adsorption layer of CHC on the (210) facet of TiSi (silicon termination, cell edges b < c < a), 0.97 nm² cell / optB88-vdW//rev-vdW-DF2 (remark: not checked against measurements) / mean formation energy per adsorbate (1.0 per nm², against CH4(g) and H2(g)) 2.79 eV / mean formation energy per adsorbate (2.1 per nm², against CH4(g) and H2(g)) 2.79 eV / mean formation energy per adsorbate (3.1 per nm², against CH4(g) and H2(g)) 2.78 eV / mean formation energy per adsorbate (4.1 per nm², against CH4(g) and H2(g)) 2.79 eV
thermal ALD of IrSi on Si-terminated IrSi(011) (b < a < c setting) using CpIr(C2H4)2 followed by SiH3N(CH3)2, doses: 10 Pa for 2 s then 100 Pa for 10 s, with 5 s purges / a mean-field microkinetic model on optB88-vdW//rev-vdW-DF2 (worse than guessing on published processes) (remark: this model missed its lab check; growth from the precursor alone may be false; the model has no sink for the precursor's carbon, so any that stays limits growth; no growth of IrSi, with solid SiC favoured; that may be false, as this functional puts deposition too far uphill; not yet steady) / net Ir growth per cycle (100 °C) 0.00 atoms/nm² / net Si growth per cycle (100 °C) 0.00 atoms/nm²
Si on the Al site at the coincidence interface between Al3Sc(111) and O-terminated α-quartz SiO2(0001), substituting for Al 1.2 Å from the interface plane, one solute atom per 0.87 nm², matched at 3:4 surface cells, rotated by 30°, SiO2 strained by 1.7% and 1.7% / r2SCAN (remark: not checked against measurements; an idealized interface, with no sites tried inside the SiO2; the partner has distorted; a lower structure may exist) / segregation energy from a substitutional site in bulk Al3Sc (negative if bound) -0.68 eV
InGaZnO4 in the amorphous phase, Zn atom (bonded to 4 O; 3.87 Å from the defect) at an O vacancy holding one H (charge -1; as H on metal; the missing O was bonded to 1 In, 1 Ga and 2 Zn; nearest metals Ga at 1.7 Å, Zn at 2.0 Å, Zn at 2.4 Å, In at 3.1 Å and Ga at 3.2 Å) / r2SCAN (remark: not checked against measurements; a learned potential made the glass; it may ionize in a larger cell; metals trap two of the electrons, and in HSE06 such forms are almost never as stable as charge +1; without the cell's charged background, about 0.2 eV higher per unit of positive charge; with the core hole its sign may differ) / initial-state Zn 1s binding-energy shift (relative to its element's mean in the defect-free film) 0.10 eV / initial-state Zn 1s binding-energy shift (relative to the same atom without the defect) -0.21 eV
gas-phase reaction GaF3(py) → GaF3 + pyridine, py: pyridine / a collision-limit estimate on PBE0-D3(BJ) (remark: not checked against measurements) / log10 of an upper bound on the high-pressure rate constant in s⁻¹ (200 °C) -0.5 / log10 of an upper bound on the high-pressure rate constant in s⁻¹ (300 °C) 2.7 / log10 of an upper bound on the high-pressure rate constant in s⁻¹ (400 °C) 4.9
gaseous LuH2, name: lutetium dihydride / ωB97M-V//ωB97X-D3(BJ) / Lu 6s share of the orbital emptied by vertical ionization 49 % / Lu 5d share of the orbital emptied by vertical ionization 19 % / H 1s share of the orbital emptied by vertical ionization 12 % / share of the orbital emptied by vertical ionization that lies outside the free atoms' occupied shells 20 % / root-mean-square radius of the orbital emptied by vertical ionization 1.9 Å
clean Cu(111) vs. amorphous SiO2 with 4.1 OH/nm², initial uptake of methoxo(methyl)bis(methylcyclopentadienyl)hafnium after the inhibitor bis(dimethylamino)dimethylsilane (100 Pa; a full layer wherever it stays), precursor at 10 Pa / transition-state theory on optB88-vdW//r²SCAN+rVV10 (no better than guessing on published processes) (remark: r2SCAN+rVV10 missed its lab check on sticking probabilities; first steps on ideal surfaces, not a film's selectivity; one patch of a glass that a learned potential made; the limits are for a further step that takes 1 s or no time; the reference surface relaxed to a lower form; the slab has a lower form; this approach missed its lab check on selectivity; uptake on Cu(111) may be too high; uptake on SiO2 may be too high) / lower limit of log10 of the uptake rate on Cu(111) over that on SiO2 (150 °C) -0.2 / lower limit of log10 of the uptake rate on Cu(111) over that on SiO2 (250 °C) -0.4 / lower limit of log10 of the uptake rate on Cu(111) over that on SiO2 (350 °C) -0.5 / upper limit of log10 of the uptake rate on Cu(111) over that on SiO2 (150 °C) 8.0 / upper limit of log10 of the uptake rate on Cu(111) over that on SiO2 (250 °C) 6.2 / upper limit of log10 of the uptake rate on Cu(111) over that on SiO2 (350 °C) 5.0
the first transition state in the aqueous cleavage of the Si-O bond of Si(OPO(OH)2)(OSiH3)2-OSiH3 (a cluster model of SiO2) by water, 3 further explicit waters, in pure water, associative path; at this point: Si-O forms / ωB97M-V/SMD//B3LYP-D4 / Si-O Wiberg bond order (bond to the leaving group) 0.60 / intrinsic atomic orbital charge on the central Si 1.89 e / intrinsic atomic orbital charge on the leaving O -1.00 e / Si-O Wiberg bond order (forming bond) 0.28
gaseous SnH(NMe2)⁻, doublet, anion of: (dimethylamido)hydridotin / ωB97X-D3(BJ) / zero-point energy 2.330 eV
amorphous Ga2O3, Ga atom (bonded to 5 O; 2.51 Å from the defect) at interstitial H (charge +1; as a hydroxyl; nearest metals Ga at 2.4 Å, Ga at 2.5 Å, Ga at 2.7 Å, Ga at 3.1 Å and Ga at 3.3 Å) / r2SCAN (remark: such values missed their lab check; a learned potential made the glass; includes a lasting rearrangement of the glass) / quadrupole coupling C_Q of ⁷¹Ga -13.4 MHz / field-gradient asymmetry η 0.42
Si(100)-(2×1), with one H on each dimer atom, band of the symmetric C-H stretch of CH3 bonded to Si (3 modes per cell) at the reacting site after the step Si-H* + SiMe3(NMe2) → Si-SiMe3* + HNMe2, 1.2 nm² cell / r²SCAN+rVV10 (remark: not checked against measurements; this method's intensities are noisy on Si and Ge, and weak ones by twofold or more; the product may have lower forms) / infrared intensity (per cell, field normal to the surface) 8.1 km/mol
Ta3Al2C (space group P4132), r2SCAN structure / HSE06 / mean Fermi velocity 3.93 ×10⁵ m/s